r²SCAN shifted to the HSE06 gap gives La₂Th₅O₁₃ in No. 160 a refractive index for 589 nm light polarised normal to the c axis of 2.06 and a c-axis refractive index at 589 nm of 2.07. r²SCAN shifted to the HSE06 gap gives Cd2(HF2)(PF6)F2 in P-1 a principal refractive index at 589 nm (39° from b) of 1.49, a principal index of refraction at λ = 589 nm with vibration direction 30° from c of 1.50 and a refractive index at 589 nm in a direction 17° from the a axis of 1.53. r²SCAN shifted to the HSE06 gap gives Sr₂PtAmO₆ in No. 14 a refractive index n for 589 nm light polarised almost normal to the a–b plane of 2.93, a refractive index for 589 nm light polarised parallel to the b-axis of 3.38 and a refractive index at 589 nm in a direction 4° from the a axis of 3.47. r²SCAN+rVV10 shifted to the HSE06 gap gives Cs₂ReO₂S₂ in No. 15 a principal index of refraction at λ = 589 nm with vibration direction 3° from c of 1.19, a refractive index for 589 nm light polarised parallel to the b-axis of 1.39 and a refractive index n for 589 nm light polarised nearly normal to the b–c plane of 1.92. r²SCAN+rVV10 shifted to the HSE06 gap predicts that Rb₃Mg₂I₂Br₅ in No. 139 has a refractive index for 589 nm light polarised normal to the c axis of 1.83 and a c-axis refractive index at 589 nm of 1.86. r²SCAN+rVV10 shifted to the HSE06 gap gives arsenic pentasulfide in No. 43 a refractive index for 589 nm light polarised parallel to the a-axis of 2.50, a refractive index for 589 nm light polarised parallel to the b-axis of 2.81 and a c-axis refractive index at 589 nm of 2.36. As measured, As2S5 (amorphous) has a refractive index of 2.2 (at 633 nm). r²SCAN+rVV10 shifted to the HSE06 gap predicts that neodymium sulfide iodide in No. 166 has a refractive index for 589 nm light polarised normal to the c axis of 2.37 and a c-axis refractive index at 589 nm of 2.31. r²SCAN+rVV10 shifted to the HSE06 gap predicts that alpha-tetraphosphorus trisulfide diiodide has a principal index of refraction at λ = 589 nm with vibration direction 27° from c of 2.43, a principal refractive index at 589 nm (19° from b) of 2.60 and a refractive index at 589 nm in a direction 32° from the a axis of 2.66. r²SCAN shifted to the HSE06 gap gives PbZr₃O₇ in No. 11 a refractive index n for 589 nm light polarised almost normal to the a–b plane of 2.13, a refractive index for 589 nm light polarised parallel to the b-axis of 2.13 and a refractive index at 589 nm in a direction 4° from the a axis of 2.15. r²SCAN+U+rVV10 shifted to the HSE06 gap predicts that Fe2VBr8 in C2/m has a refractive index for 589 nm light polarised parallel to the b-axis of 2.03, a refractive index at 589 nm in a direction 33° from the a axis of 2.46 and a principal index of refraction at λ = 589 nm with vibration direction 32° from c of 2.78. r²SCAN+rVV10 shifted to the HSE06 gap predicts that Na₂Sc₂ZrSe₆ in No. 12 has a refractive index at 589 nm normal to the ab plane of 2.61, a refractive index for 589 nm light polarised parallel to the a-axis of 3.15 and a refractive index for 589 nm light polarised parallel to the b-axis of 3.16. r²SCAN shifted to the HSE06 gap gives Sr₂ZnZrS₅ in No. 36 a refractive index for 589 nm light polarised parallel to the a-axis of 2.76, a refractive index for 589 nm light polarised parallel to the b-axis of 2.69 and a c-axis refractive index at 589 nm of 2.59. r²SCAN+rVV10 shifted to the HSE06 gap gives FrNaPo in P4/nmm a refractive index for 589 nm light polarised normal to the c axis of 2.53 and a c-axis refractive index at 589 nm of 2.64. r²SCAN shifted to the HSE06 gap predicts that Pb₂TcF₈ in No. 12 has a refractive index for 589 nm light polarised parallel to the b-axis of 1.70, a refractive index n for 589 nm light polarised almost normal to the a–b plane of 1.71 and a refractive index at 589 nm in a direction 8° from the a axis of 1.74. r²SCAN+rVV10 shifted to the HSE06 gap predicts that CrW₂Se₂S₄ in No. 160 has a refractive index for 589 nm light polarised normal to the c axis of 4.32 and a c-axis refractive index at 589 nm of 3.37. r²SCAN+rVV10 shifted to the HSE06 gap gives FrRbTe₅ in No. 8 a refractive index n for 589 nm light polarised nearly normal to the b–c plane of 2.01, a refractive index for 589 nm light polarised parallel to the b-axis of 4.56 and a principal index of refraction at λ = 589 nm with vibration direction 7° from c of 4.94. r²SCAN shifted to the HSE06 gap predicts that PbZrO₄ in No. 88 has a refractive index for 589 nm light polarised normal to the c axis of 2.51 and a c-axis refractive index at 589 nm of 2.31. r²SCAN+U shifted to the HSE06 gap predicts that CrAmTeO₆ in No. 163 has a refractive index for 589 nm light polarised normal to the c axis of 1.99 and a c-axis refractive index at 589 nm of 1.96. r²SCAN shifted to the HSE06 gap + SOC predicts that Ba2IClF2 in P4mm has a refractive index for 589 nm light polarised normal to the c axis of 1.82 and a c-axis refractive index at 589 nm of 1.80. r²SCAN+rVV10 shifted to the HSE06 gap predicts that Rb3DyTm2Te6 in C2/m has a refractive index at 589 nm normal to the ab plane of 2.56, a refractive index for 589 nm light polarised parallel to the a-axis of 2.81 and a refractive index for 589 nm light polarised parallel to the b-axis of 2.81. r²SCAN shifted to the HSE06 gap predicts that BeCdSi₂P₄ in No. 82 has a refractive index for 589 nm light polarised normal to the c axis of 3.30 and a c-axis refractive index at 589 nm of 3.35. r²SCAN+rVV10 shifted to the HSE06 gap predicts that C18H14N2O3 in P-1 has a principal index of refraction at λ = 589 nm with vibration direction 35° from c of 1.54, a refractive index at 589 nm in a direction 45° from the a axis of 2.05 and a principal refractive index at 589 nm (43° from b) of 2.32. r²SCAN shifted to the HSE06 gap gives SrEuO(BO₃) in No. 62 a refractive index for 589 nm light polarised parallel to the a-axis of 1.77, a refractive index for 589 nm light polarised parallel to the b-axis of 1.75 and a c-axis refractive index at 589 nm of 1.79. r²SCAN+U shifted to the HSE06 gap predicts that KTl2CeCl6 in P21/c has a principal index of refraction at λ = 589 nm with vibration direction 18° from c of 1.70, a refractive index at 589 nm in a direction 15° from the a axis of 1.72 and a refractive index for 589 nm light polarised parallel to the b-axis of 1.72.